AlGaP2 [Cm] was studied in DFT (PBE) (remark: doubtful), where its conduction-band effective mass equals 0.25 m₀.

Ta incorporated on the Nb sublattice (Ta_Nb) in WNbSe₃Te [#156] (1 in 4) was studied in r2SCAN+rVV10 (remark: doubtful: the average over energy may be far from the value at the Fermi level itself, and can even change the other way), where its DOS within ~0.4 eV of EF equals 0.424 states/eV per atom.

Within DFT (PBEsol), Be₆Te₅S [#8] is found to have an average high-frequency dielectric constant of 7.346 and a polarization-averaged long-wavelength refractive index of 2.710.

A (010) slab of SnHfO₄ [#65] (13.6 Å film) was studied in PET-OMat-S (machine-learned potential), where its specific surface energy equals 1.10 J/m².

Within DFT (PBE), Sb substituting for Sn in SnS2 [I41/amd] (1 in 8) is found to have a length of lattice vector a of 7.470 Å, a c-axis length of 10.57 Å, a mean dopant-site bond length (CN = 6) of 2.666 Å and a ΔV_atom/V_atom of 0.403 %.

Within PET-MAD-S 1.6 (machine-learned potential), B₃AlP₂As₂ [#8] is found to have a volume per atom of 14.6 A^3/atom.

Within DFT (PBEsol), CuNi [#187] is found to have an average band velocity magnitude at EF of 3.468 10⁵ m/s.

Within PBE+D2, Al₂SbP [#160] (remark: doubtful: it includes the strain energy of another functional's geometry) is found to have a ΔEf of -0.29 eV per atom.

Within DFT (PBEsol), Ni₂FeMn [#119] (remark: not the ground state) is found to have a ΔEf of 0.06 eV per atom.

A (112̄0) slab of Pt₂Ti₂GeSi [#160] (4.2 Å film) was studied in DFT (PBEsol), where its work function equals 4.24 eV.

Within HSEsol, zinc-blende SiGe is found to have a calculated widest gap in the density of states around EF of 1.111 eV and a calculated highest occupied to lowest unoccupied eigenvalue gap of 1.111 eV. Experimentally, Si0.5Ge0.5 (alloy, amorphous) has an optical gap of 1.43 eV (film, hydrogenated a-Si,Ge:H, about 50 at.% Ge, magnetron sputtered, Tauc plot).

Within MACE-MPA-0 (machine-learned potential), ZnCdSe₂ [#156] is found to have a ΔEf of -0.66 eV per atom.

Within DFT (LDA), TiHg₂Se₄ [#5] is found to have a volume per atom of 25.6 A^3/atom.

The (11-20) surface of AgCoNiAl3 [P3m1] (4.2 Å film) was studied in DFT (PBE), where its specific surface energy equals 1.28 J/m².

A neutral vacant Si site (Va_Si) (next to 1 Ni and 5 Pt) in Pt₃NiSi₄ [#107] (32-atom cell) was studied in DFT (r2SCAN), where its DOS within ~0.4 eV of EF equals 0.190 states/eV per atom.

A (001) slab of Fe₂MoB₄ [#71] (6.3 Å film) was studied in DFT (PBE), where its specific surface energy equals 2.37 J/m².